Computed values

formula	symmetry	functional	remark	mixing enthalpy with respect to R-3m Pb2SeBr2 and R-3m Pb2SBr2 [meV/atom]
Pb6Se2SBr6	C2/m	MACE-MPA-0 (machine-learned potential)	doubtful: it includes the strain energy of another functional's geometry	-0.017